Computed values

NaCaY2F9 (space group P63)
functional: r2SCAN0
net magnetization: 0.00 μB per atom

SnSe (space group P3m1, trigonal)
functional: r2SCAN+rVV10
net magnetization: 0.00 μB per atom

PaNaO3 (space group Im-3, cubic)
functional: r2SCAN
net magnetization: 0.00 μB per atom

PtSrAs (space group P6_3/mmc, hexagonal)
functional: r2SCAN+rVV10
net magnetization: 0.00 μB per atom

Be3Sc2LiSi3 (space group P6_3/mcm, hexagonal)
functional: r2SCAN
net magnetization: 0.00 μB per atom

ZnEu2H4I2 (space group C2, monoclinic)
functional: r2SCAN
remark: the magnetic order is undecided
net magnetization: 1.56 μB per atom

Ag7O8(O2) (space group R-3m)
functional: r2SCAN
net magnetization: 0.10 μB per atom

NiLuC (space group P4_2/mmc, tetragonal)
functional: r2SCAN
net magnetization: 0.00 μB per atom

NaIn3Se4 (space group I422)
functional: r2SCAN
net magnetization: 0.00 μB per atom

V2SiB2 (space group Cmmm)
functional: r2SCAN
net magnetization: 0.00 μB per atom

Al4RhNdSi2 (space group P4/mmm, tetragonal)
functional: PBE
remark: 4f moments left out
net magnetization: 0.00 μB per atom

Na6HgO3 (space group R-3m)
functional: r2SCAN
net magnetization: 0.00 μB per atom

BeRbB3O6 (space group R3, rhombohedral)
functional: r2SCAN+rVV10
net magnetization: 0.00 μB per atom

TaSrO2N (space group P-1, triclinic)
functional: HSE06
net magnetization: 0.00 μB per atom

GdPt2 (space group I41/amd)
functional: r2SCAN
remark: the magnetic order is undecided
net magnetization: 0.00 μB per atom
lab value: GdPt2 (Fd-3m): saturation moment per atom = 2.26 μB

AlLiK2F6 (space group R-3m, rhombohedral)
functional: PBE
net magnetization: 0.00 μB per atom